Calculated properties

| Crystal | Symmetry | System | Theory | Remark | γ_surf [J m⁻²] |
|---|---|---|---|---|---|
| Au2Sn3 | R-3c | (10-11) surface, 11.7 Å film | r2SCAN+D3(BJ) | doubtful: it includes the strain energy of another functional's geometry | 0.7 |
| intermetallic PtCu2 | P-3m1 | (11-20) slab, 6.7-Å-thick slab | MEAM (force field) | - | 1.7 |
| intermetallic CoNi4Cu | P4/mmm | (101) slab, 9.6-Å-thick slab | HSE | doubtful: it includes the strain energy of another functional's geometry | 1.3 |
| BaCaS2 (barium calcium sulfide) | P63/mmc | (11-20) slab, 4.2-Å-thick slab | GGA-PBEsol | - | 0.6 |
| intermetallic ScZrRuAg | P4mm | (110) slab, 6.7-Å-thick slab | PET-OMat-S (machine-learned potential) | - | 1.3 |
| YPt2Si (yttrium platinum silicide) | Pnma | (100) slab, 7.3-Å-thick slab | HSE | doubtful: it includes the strain energy of another functional's geometry | 1.9 |
| Zr6C5 (zirconium carbide) | C2/m | (110) slab, 14.2-Å-thick slab | PET-MAD-S 1.6 (machine-learned potential) | - | 2.6 |
| SrAuCuSi2 (strontium gold copper silicide) | I-4m2 | (100) slab, 4.2-Å-thick slab | HSE | doubtful: it includes the strain energy of another functional's geometry | 1.0 |
| BaC2 (barium carbide) | C2/c | (010) slab, 7.1-Å-thick slab | optB88-vdW | doubtful: it includes the strain energy of another functional's geometry | 0.8 |
| Cd3HgS4 | Pmn21 | (110) surface, 10.8 Å film | r²SCAN | - | 0.4 |
| intermetallic CaAuIn | Pnma | (100) slab, 3.6-Å-thick slab | r²SCAN | - | 0.8 |
| Co4Ni | Immm | (010) surface, 3.5 Å film | HSE12s | doubtful: it includes the strain energy of another functional's geometry | 1.4 |
| AlAs (aluminum arsenide) | - | (110) slab, 6.0-Å-thick slab | r²SCAN | - | 0.9 |
| MgPbSSe | P-6m2 | (11-20) slab, 6.0-Å-thick slab | r²SCAN | - | 0.6 |
| intermetallic Rh4PtAl5 | P4/mmm | (110) slab, 8.3-Å-thick slab | GGA-PBEsol | - | 1.9 |
| intermetallic SrRuGa | P4/nmm | (101) slab, 15.1-Å-thick slab | HSE | doubtful: it includes the strain energy of another functional's geometry | 1.1 |
| SrRh2B2 (strontium rhodium boride) | Fddd | (010) slab, 7.0-Å-thick slab | GGA-PBEsol | - | 1.7 |
| Cd4HgS4Te | Imm2 | (100) slab, 8.5-Å-thick slab | PET-OMat-S (machine-learned potential) | - | 0.2 |
| Sr3As2 (strontium arsenide) | Immm | (100) slab, 9.1-Å-thick slab | PET-OMAD-S (machine-learned potential) | - | 0.7 |
| intermetallic BaZnSn2 | Cmcm | (001) slab, 4.7-Å-thick slab | HSE12s | doubtful: it includes the strain energy of another functional's geometry | 0.6 |
| SnGeTe2 | Cm | (010) surface, 6.4 Å film | HISS | doubtful: it includes the strain energy of another functional's geometry | 0.3 |
| intermetallic Mn3Pt | Pm-3m | (111) slab, 8.3-Å-thick slab | GGA-PBEsol | doubtful | 2.4 |
| Pb3SnS4 (lead tin sulfide) | C2/m | (010) slab, 8.3-Å-thick slab | MACE-MPA-0 (machine-learned potential) | - | 0.2 |
| Ga5P2As2Sb | C2 | (100) slab, 8.9-Å-thick slab | TM | doubtful: it includes the strain energy of another functional's geometry | 1.0 |
| intermetallic PtAgBi2 | P-3m1 | (10-10) slab, 11.5-Å-thick slab | r2SCAN+SOC | - | 0.6 |
| intermetallic ZrNiCuAl | F-43m | (110) slab, 4.3-Å-thick slab | HSE | doubtful: it includes the strain energy of another functional's geometry | 1.8 |
| UAl3 | Pm-3m | (111) surface, 12.2 Å film | LDA (VWN) | not the ground state; doubtful: it includes the strain energy of another functional's geometry | 1.8 |
| ZrCoSi (zirconium cobalt silicide) | Pnma | (100) slab, 6.4-Å-thick slab | GGA-PBEsol | - | 2.5 |
| intermetallic Ni2AuSn4 | R-3m | (10-11) slab, 3.6-Å-thick slab | PET-OMat-S (machine-learned potential) | - | 0.7 |
| Sr2GaNbO6 | I4/m | (100) surface, 5.5 Å film | MACE-MPA-0 (machine-learned potential) | - | 0.8 |
| BaAuAl2Ge (barium gold aluminum germanide) | I4mm | (100) slab, 6.6-Å-thick slab | r2SCAN+SOC | - | 0.9 |
| pyroxene-type iron metagermanate | - | (001) slab, 10.0-Å-thick slab | PET-OMat-S (machine-learned potential) | - | 1.0 |